We ran DFT (LDA) on a bilayer of GaSe-type GaInS2 (S-In-Ga-S from the bottom) on HfSe2 midway between AbC AccA and AbC BaaB stacking (sites lettered from the bottom, anions in capitals, strained to a common lattice) (remark: not checked against measurements) and found that its energy relative to AbC AccA stacking is 23.40 meV per unit cell, its interlayer spacing between the facing atomic planes is 3.026 Å and its electrostatic potential step (vacuum above minus below) is 354.0 mV.
When Ga-doped diamond (Fd-3m) with [Ga] = 1.4×10²¹ cm⁻³ (0.781 at.% on C sites) (without spin-orbit coupling, periodic arrangement of neutral dopant atoms, undoped bulk r2SCAN cell dimensions) is calculated with TASK on r²SCAN geometries (remark: not checked against measurements; its carriers are neither clearly free nor bound), the magnetic moment per dopant is 0.23 μB, the magnetic moment on Ga is 0.04 μB and the magnetic moment on Ga's neighbors is 0.07 μB.
When the pre-reactive complex in the gas-phase insertion reaction of MoOCl4 with SiHCl to give MoO(SiHCl2)Cl3 (spin multiplicity 1) is calculated with ωB97X-D3(BJ), the entropy at 298 K and 1 bar relative to the separated reactants is -164.7 J/(mol K), the Mo-H distance (additional bond between the two reactants) is 1.79 Å, the Mo-H Mayer bond order (additional bond between the two reactants) is 0.50 and the total Hirshfeld charge on the first reactant's atoms is -0.06 e.
We ran HSE06 on r²SCAN geometries on an In atom (bonded to 5 O and 1 H; to 6 O without the defect; 1.98 Å from the defect) at an O vacancy holding two H (charge +2; as one H on metal and a hydroxyl; the missing O was bonded to 1 In and 2 Ga; nearest metals Ga at 1.9 Å, In at 2.2 Å, Ga at 2.5 Å, Ga at 2.8 Å and Ga at 3.6 Å) in non-crystalline In-Ga oxide of metal composition In:Ga = 1:2 (remark: such values missed their lab check, which had only other elements; a learned potential made the glass) and found that its quadrupole coupling C_Q of ¹¹⁵In is -133 MHz.
When the band of the less bonded S-H stretch of hydrogen-bonded SH2 bonded to Zn (the lower in wavenumber of 2 such; one mode per cell) at the reacting site after the step S-H* + SiMe3(NMe2) → S-SiMe3* + HNMe2 on zinc-blende ZnS(110), with one H2S for each top Zn, a third of them split into SH and H (1.2 nm² cell) is calculated with r²SCAN+rVV10 (remark: the product may have lower forms), the harmonic wavenumber is 2377 cm-1 and the harmonic wavenumber with D in place of H is 1707 cm-1.
We ran DFT-HSE06 on Hf on Y's site next to interstitial O in cubic Y2O3 (Ia-3) (charge 0, spin 1/2, on the Y site with 6 O at a mean 2.28 Å, about C1 symmetry, nucleus: Y with 6 O at 2.25 to 2.30 Å, 4.15 Å from the atom with the most spin) (remark: this charge is never the stable one; the isotropic part lacks core polarization) and found that its principal ⁸⁹Y hyperfine value (smallest in size) is -2.49 MHz, its principal ⁸⁹Y hyperfine value (middle in size) is -2.55 MHz and its principal ⁸⁹Y hyperfine value (largest in size) is -7.07 MHz.
We ran LAK on r²SCAN geometries on an In atom (bonded to 5 O; 3.79 Å from the defect) at interstitial H (charge -1; as H on metal; nearest metals In at 1.9 Å, In at 2.0 Å, In at 2.9 Å, In at 3.1 Å and In at 3.3 Å) in amorphous In-Zn oxide (In:Zn = 5:1) (remark: such values missed their lab check, which had only other elements; a learned potential made the glass; usually not the lowest form at this charge; includes a lasting rearrangement of the glass) and found that its quadrupole coupling C_Q of ¹¹⁵In is 220 MHz.
When the band of the In-O stretch of OH bonded to Hf and In (one mode per cell) at the reacting site after the step O-HfCl3* + H2O → O-HfCl2(OH)* + HCl (earlier: HfCl4 binds at O-H and loses Cl as HCl) on amorphous InGaZnO4 with 6.9 OH per nm² (1.2 nm² cell) is calculated with rev-vdW-DF2 (remark: such values missed their lab check in r2SCAN+rVV10; one small patch, and a learned potential made the glass; other bonds also changed, which the equation doesn't show; the product may have lower forms), the harmonic wavenumber is 480 cm-1.